DFT results

formula & space group & system & method & result \\
\hline
Hf$_2$Sc$_3$N$_4$ & C2/m, No. 12 & - & r²SCAN & V/N 12.8 Å³/atom \\
GdS$_2$ (gadolinium disulfide) & P2$_1$/c, No. 14 & (001) face, t$_{film}$ = 15.5 Å & r²SCAN & E$_{surf}$ 0.85 J/m2 \\
Pt$_3$La$_3$P$_2$ (110) & Cmcm, No. 63 & t$_{film}$ = 7.8 Å & r²SCAN & workfunction 3.67 eV \\
HfTi$_2$CN$_2$ & P$\bar{3}$m1, No. 164 & phosphorus at the nitrogen position (site 3 of 3), substituted fraction x = 1/16 & HSE & near-Fermi-level density of states (DOS, window half-width ≈ 0.4 eV) 0.272 states/eV per atom \\